According to r2SCAN+rVV10, adsorbed CH3 on clean NiAl(110) (molecular adsorption, coverage 1.08 nm⁻²) has a d_min(C_ads-Ni_surf) of 2.24 Å, a d_min(C_ads-Al_surf) of 2.16 Å and a largest change in carbon-hydrogen bond length on adsorption of 0.029 Å.
According to vdW-DF2, CoCp(CO)2 adsorbed on bare Ni(111) (coverage 1.20 per nm², intact) has a d_min(C_ads-Ni_surf) of 1.90 Å.